Calculated properties

Formula & Case & Method & Remark & Quadrupole coupling C_Q of ¹⁷O [MHz] \\
\hline
amorphous InGaZnO4 of low density (5.24 g/cm³) & O atom (bonded to 2 In and 1 Zn; 2.97 Å from the defect) at an O vacancy (charge +2; the missing O was bonded to 1 In, 2 Ga and 1 Zn; nearest metals Ga at 1.9 Å, Ga at 2.0 Å, Zn at 2.1 Å, In at 2.5 Å and Zn at 3.7 Å) & HSE06 on r2SCAN geometries & such values missed their lab check; a learned potential made the glass; includes a lasting rearrangement of the glass & 4.31 \\